| Formula | Symmetry | Case | Functional | Remark | ΔE_sub [eV] |
|---|---|---|---|---|---|
| A15 Nb3Pt | Pm-3n | Lu substituting for Pt, 1 in 8 | r²SCAN | - | 2.94 |
| orthorhombic InS | Pnnm | Be substituting for S, 1 in 16 | PBEsol | - | 3.25 |
| hexagonal InAg5 | P-62m | Pb_{In} defect, 1 out of 6 | PET-OMat-S (machine-learned potential) | - | 0.59 |
| L12 Ni3Fe | Pm-3m | Ge substituting for Ni, 1 in 24 | WC | doubtful: it includes the strain energy of another functional's geometry | -0.10 |
| monoclinic Al2Ni3Pt4 | C2/m | Co_{Pt} defect (next to 4 Al, 4 Ni and 4 Pt), 1 out of 16 | mBEEF | doubtful: it includes the strain energy of another functional's geometry | -0.11 |
| cubic Sn2La6NO | Fm-3m | P_{N} defect, 1 out of 4 | WC | doubtful: it includes the strain energy of another functional's geometry | 2.30 |
| rhombohedral Sb4Te3 | R-3m | Hf_{Sb} defect (6-fold site), 1 out of 16 | HSE06 | doubtful: it includes the strain energy of another functional's geometry | -1.59 |
| orthorhombic Ru5VTa2 | Pbam | Hf_{V} defect, 1 out of 4 | HSE06 | - | 0.04 |
| CaMgSn6 | P4/mmm | Ta substituting for Ca, 1 in 4 | BEEF-vdW | doubtful: it includes the strain energy of another functional's geometry | 2.88 |
| monoclinic Cd2Pb4Se3Te3 | Cm | Ga_{Pb} defect (site 2 of 4), 1 out of 12 | PBEsol | - | 0.66 |
| hexagonal InV4C2Sb | P-6m2 | W_{V} defect (site 2 of 2), 1 out of 16 | r²SCAN | - | 1.03 |
| monoclinic Mg3SSe2 | Cc | Cl_{S} defect, 1 out of 6 | HSE06 | doubtful: it includes the strain energy of another functional's geometry | 2.05 |
| monoclinic Al4GaP2As3 | Cm | In_{Al} defect (site 3 of 4), 1 out of 12 | PET-MAD-S 1.6+D3(BJ) (machine-learned potential) | - | 0.63 |
| monoclinic Bi2Cu2LaS2O4 | C2/m | Cl_{S} defect, 1 out of 8 | SG4 | doubtful: it includes the strain energy of another functional's geometry | -0.86 |
| trigonal Ga2TaSr3O9 | P-3m1 | Ge_{Ga} defect, 1 out of 4 | r2SCAN+SOC | - | -1.45 |
| chalcopyrite cadmium silicon arsenide | I-42d | Pd_{Cd} defect, 1 out of 10 | MACE-MPA-0 (machine-learned potential) | - | 0.15 |
| Ta2W | C2/m | Mo substituting for W, 1 in 12 | WC | doubtful: it includes the strain energy of another functional's geometry | -0.15 |
| wurtzite GaN | P63mc | Ca substituting for Ga, 1 in 18 | HSE06 | doubtful: it includes the strain energy of another functional's geometry | 2.69 |
| cubic AlY3C | Pm-3m | N_{C} defect, 1 out of 8 | HSE06 | doubtful: it includes the strain energy of another functional's geometry | -2.61 |
| thortveitite (scandium disilicate) | - | Er_{Sc} defect, 1 out of 8 | MACE-MPA-0+D3(BJ) (machine-learned potential) | - | -0.54 |
| monoclinic Al7Cu | Cm | Ge_{Al} defect (next to 8 Al and 4 Cu), 1 out of 42 | HSE06 | - | 0.50 |
| monoclinic GaNbO4 (gallium niobate) | C2/m | Se_{O} defect (site 1 of 4), 1 out of 24 | HSE06 | - | 5.08 |
| HfSTe | P-3m1 | Sb substituting for Te, 1 in 8 | PET-OMAD-S (machine-learned potential) | doubtful: it includes the strain energy of another functional's geometry | 1.32 |
| orthorhombic copper germanium selenide | - | Te_{Se} defect (next to 2 Cu and 2 Ge), 1 out of 15 | r2SCAN+SOC | doubtful: it includes the strain energy of another functional's geometry | 0.41 |
| tetragonal CdAs2 (cadmium diarsenide) | I4122 | Zn_{Cd} defect, 1 out of 8 | r²SCAN | - | 0.08 |
| rhombohedral InSmBa3S6 | R-3c | Hg_{In} defect, 1 out of 4 | PBEsol | - | 2.18 |
| calcium metagermanate wollastonite | P-1 | Sr_{Ca} defect (site 3 of 3), 1 out of 6 | HSE06 | - | 0.18 |
| Pt2Al3 | P-3m1 | V substituting for Pt, 1 in 18 | HSE06 | - | 3.23 |
| titanite-type CaGe2O5 | C2/c | Sn substituting for Ca, 1 in 4 | PBEsol | - | 4.93 |
| TlSe-type In0.5Ga0.5Te | I4/mcm | Si_{Ga} defect, 1 out of 8 | OFR2 | doubtful: it includes the strain energy of another functional's geometry | 1.19 |
| Sr3PtSn3 | P-1 | Sb substituting for Sn (next to 1 Pt and 1 Sn), 1 in 12 | PBEsol | - | -0.49 |
| monoclinic ordered Zr0.5Ti0.5Te2 | P2/m | In_{Ti} defect, 1 out of 4 | LDA | - | 2.34 |